DFT results

OH-bearing a-SiO2 + 1.4 HCl(ads)/nm² in a rearranged geometry, in-plane supercell area: 1.45 nm2; r2SCAN+rVV10 (remark: a rebuilt layer, which a real surface needn't reach; from a provisional projection; one patch of a glass that a learned potential made); mean Cl-Si ICOHP (added Cl bonded to 1 Si) -8.22 eV; mean Cl-Si bond order ICOBI (added Cl bonded to 1 Si) 0.91
wurtzite Zn0.67Mg0.33O with Al on 4.17% of the cation sites and compensating vacancies on 2.08% of the cation sites, stress-free, one quasi-random Zn29Mg16Al2O48 cell, single domain; GGA-PBEsol (remark: the same calculation in r2SCAN+rVV10 missed its lab check); piezoelectric constant d33 15.9 pm/V; piezoelectric constant d31 -7.2 pm/V; piezoelectric constant d15 -11.3 pm/V; piezoelectric constant d33,f of a clamped film (along c) 8.08 pm/V
gas-phase reaction SiH2(NH2Me) → SiH2 + MeNH2; r2SCAN-D4//PBE0-D3(BJ) (remark: not checked against measurements); bond dissociation enthalpy at 298 K 142.3 kJ/mol
silicon, rhenium interstitial (Re_i), charge 0, spin 1/2, about D2 symmetry, nucleus: Si with 4 Si at 2.35 to 2.36 Å, 4.5 Å from the atom with the most spin, mean of 4 alike, the lower in isotropic coupling's size of 2 such; r2SCAN on HSE06 geometries (remark: sensitive to the k-mesh; the isotropic part lacks core polarization); isotropic ²⁹Si hyperfine coupling a -9.30 MHz; axial ²⁹Si hyperfine coupling b (A∥ = a + 2b) -0.49 MHz
thermal ALD of Ru on Ru(0001) from RuOF4, then Al(CH3)3, doses: 10 Pa for 2 s then 100 Pa for 10 s, with 5 s purges; a mean-field microkinetic model on r2SCAN+rVV10//rev-vdW-DF2 (worse than guessing on published processes) (remark: this model missed its lab check; no growth of Ru, with solid Al2O3 favoured; that may be false, as this functional puts deposition too far uphill); net Ru growth per cycle (400 °C) 0.00 atoms/nm²
SiH2Cl2* on rutile TiO2(110) chlorinated with 2.6 on-top and 2.6 bridging Cl per nm², coverage 0.87 per nm², reacted: split into SiHCl2 (on O) and H (on Cl), 1 Si-H bond opened; HSE06-D3//r2SCAN+rVV10 (remark: not checked against measurements; depends on the slab's thickness; other products may be lower); reactive adsorption energy from the gas (negative if exothermic) -0.56 eV
In-Ga-Zn oxide (amorphous, 4:2:3 metal atomic ratio), Ga atom (bonded to 4 O; 2.77 Å from the defect) at an O vacancy holding two H (charge +2; as one H on metal and a hydroxyl; the missing O was bonded to 3 In; nearest metals In at 2.0 Å, In at 2.2 Å, In at 2.2 Å, Ga at 3.0 Å and Zn at 3.1 Å); HSE06 on r2SCAN geometries (remark: such values missed their lab check; a learned potential made the glass); quadrupole coupling C_Q of ⁷¹Ga 13.2 MHz
free-standing Hf0.5Zr0.5O2 slab (parent phase: tetragonal P42/nmc, orientation: (001), cation layers: 6), cations ordered in alternating Hf and Zr planes, 2 NH3 added to each face of the 26 Å² surface cell, Miller indices for a 3.6 × 3.6 × 5.2 Å cell; HSE06 on r2SCAN+rVV10 geometries (remark: not checked against measurements; it may have no barrier to the lower form; only metastable); surface energy (mean of both faces, relative to the crystal and free NH3 at 0 K) 0.64 J/m²; energy relative to the bulk monoclinic (P21/c) phase and free NH3 at 0 K 294.4 meV per cation; energy change from the bare film (per NH3 taken up, negative if favorable) -0.528 eV